A vacant Ga site complexed with Be substituting for Ga in GaN (charge -1, spin 3/2, about C1 symmetry, nucleus: Ga with 4 N at 1.93 to 1.96 Å, 1.93 Å from the atom with the most spin) was studied in DD-PBE0 on HSE06 geometries (remark: the isotropic part lacks core polarization), where its isotropic ⁶⁹Ga hyperfine coupling a equals -38.2 MHz and its axial ⁶⁹Ga hyperfine coupling b (A∥ = a + 2b) equals 0.59 MHz.